Computed values

At the r2SCAN+U level, Ba$_3$Mn$_2$O$_9$Ta (C2/m) (remark: has imaginary modes; without LO-TO splitting) shows a highest phonon wavenumber at q = 0 (without LO–TO splitting) of 783 1/cm. According to r²SCAN, TiW (Amm2) has a T$_c$ using a Morel–Anderson pseudopotential μ* of 0.10 of 2.8 K and a T$_c$ using a Morel–Anderson pseudopotential μ* of 0.16 of 0.88 K.